DFT results

Calculations on the (010) surface of Ca2AgCu2 (space group C2/c) (5.6 Å film) with PBEsol yield a vacuum work function of 3.13 eV.
Calculations on a Mn_Sc center (site 2 of 5) in YSc₅InN₇ (space group R3m) (1/15 substitution) with HSE06 yield a calculated HOMO-LUMO gap of 1.180 eV, a total spin magnetic moment of the cell of 4 μB and a maximum local spin moment of 3.729 μB.
With r2SCAN, we obtain for a Re_Si center in Co₃Si (space group P6₃/mmc) (1/6 substitution) a substitution energy E_sub of 1.34 eV.
With r2SCAN, we obtain for a neutral C interstitial in TiHfCN (space group P4/mmm) (32-atom cell) a DOS within ~0.4 eV of EF of 0.280 states/eV per atom.
Calculations on Al2GeS (space group I-42d) with r2SCAN yield a lattice parameter a of 5.560 Å and a c-axis length of 11.30 Å.
Calculations on HfZrSSe₃ (space group Cm) with GLLB-SC yield a reciprocal of the direction-averaged inverse hole effective mass of 0.327 m_0.
Calculations on a (001)-oriented film of Ni₂AuCu₈ (approximately 11 Å thick, indexed in the unit cell of the ordered structure) with PBEsol yield a vacuum work function of 4.56 eV.
With vdW-DF3-opt1, we obtain for In substituting for Mg in MgZnSi2P4 (space group I-4) (1 in 5) (remark: doubtful: it includes the strain energy of another functional's geometry) a substitution energy E_sub of 1.75 eV.
With PBEsol, we obtain for the (001) surface of HoCoGe2 (space group Cmcm) (4.1 Å film) a calculated band-gap energy of 0.00 eV.
With HSE06, we obtain for a (100)-oriented film of WAgCu (t ≈ 11 Å, outermost Ag atoms replaced with Ni) a vacuum work function of 4.55 eV.
Calculations on strontium pyrotantalate (space group C2/m) with PBEsol yield a K0 of 89 GPa.
Calculations on the (0001) surface of Pt4B (space group R-3m) (21.0 Å film) with r2SCAN+SOC yield a DOS within ~0.2 eV of EF of 0.665 states/eV per atom.
With r2SCAN+rVV10, we obtain for ZrNiBi (space group F4̄3m) a cell volume per atom of 20.0 Å3/atom.
With PBEsol, we obtain for an Al_Hf× center in Hf₃Au₂CuAl₃ (space group P31m) (supercell size: 27 atoms) a DOS within ~0.4 eV of EF of 0.460 states/eV per atom.
With optB88-vdW, we obtain for a V_La× center in LaYBC₂ (space group I4mm) (pure-element reservoirs, 25-atom supercell) (remark: doubtful: it includes the strain energy of another functional's geometry) an E_form of 3.11 eV.
With PBEsol, we obtain for the (112̄0) YMn₂Si surface (space group R3m) (5.8 Å slab) (remark: doubtful) a DOS within ~0.2 eV of EF of 0.885 states/eV per atom, a spin polarisation near the Fermi level of 8.12 % and a maximum local spin moment of 1.989 μB.